Calculated properties

formula  symmetry  system  measured  functional  result
LaSc2S4Br  P4/mmm  -  -  GGA-PBEsol  formation energy from the elements -1.90 eV/atom
MgMn2Te3  P-3m1  on the lattice of CdMn2Te3  -  RPBE  maximum local spin moment 4.221 μB
NaAgFeO2  Cmc21  -  -  PBE+U  unit cell dimension a 2.983 Å; length of lattice vector b 10.90 Å; c lattice constant 8.451 Å
MoFeCuIn  P4mm  -  -  GGA-PBEsol  unit cell dimension a 3.087 Å; c lattice constant 6.112 Å; density 9.413 g/cm³; mean nearest-neighbor separation 2.539 Å
GaAl6N7  R3m  pressurized to 10 GPa  -  GGA-PBEsol  atomic volume 10.1 Å³ per atom
ordered Zr0.5Ti0.5Si  Pmc21  -  -  r²SCAN  average DOS within approximately ±0.2 eV of the Fermi level 0.272 states/eV per atom
CdSn3O4  P4mm  -  -  rVV10  CBM effective mass 1.03 mₑ
Er2CoGa8  P4/mmm  -  -  GGA-PBE  formation energy from the elements -0.48 eV/atom
wurtzite MgTe  P63mc  pressurized to 3 GPa  MgTe (β, wurtzite, P63mc) at ambient pressure: band gap = 3.49 eV (direct)  HSE  calculated electronic band gap 3.50 eV
SnSi11  Cm  -  -  GGA-PBE  atomic volume 23.3 Å³ per atom
Zr2Ir  I4/mcm  +1% biaxial strain parallel to (001), zero out-of-plane strain  -  DFT-LDA  average DOS within approximately ±0.2 eV of the Fermi level 1.121 states/eV per atom; total energy per atom referenced to zero strain 4.572 meV/atom; ⟨σ∥⟩ (tension positive) 3.732 GPa
SnZrO3  Pm-3m  -  -  DFT-LDA  CBM effective mass 0.24 mₑ